Computed values

Q: What does ωB97X-D3(BJ) give for gaseous BMe3(OMe2)⁺ (doublet, cation of: (dimethyl ether)trimethylboron)?
A: The q$_{Hirshfeld}$(B) is 0.20 e, the minimum Hirshfeld partial charge on any one CH3 ligand is 0.01 e, the most positive methyl ligand charge (Hirshfeld) is 0.23 e, the net Hirshfeld charge on the coordinated Me₂O is 0.57 e, the Hirshfeld spin density on B is 0.12 and the lowest Hirshfeld ligand spin population ρ$_{s}$(CH3) is 0.06.